Computed values

Formula & System & Theory & Remark & ΔEB(O 1s, initial state) with respect to the pristine-film O average [eV] & O 1s binding energy shift in the initial-state approximation, relative to the same atom without the defect [eV] \\
\hline
amorphous InGaZnO4 & O atom (bonded to 3 In; 1.93 Å from the defect) at interstitial H (charge -1; as a hydroxyl; nearest metals Ga at 2.3 Å, In at 2.8 Å, In at 2.9 Å, In at 3.2 Å and In at 3.3 Å) & r2SCAN meta-GGA & not checked against measurements; a learned potential made the glass; it may ionize in a larger cell; metals trap two of the electrons, and in HSE06 such forms are almost never as stable as charge +1; without the cell's charged background, about 0.2 eV higher per unit of positive charge; with the core hole its sign may differ & -0.71 & -0.33 \\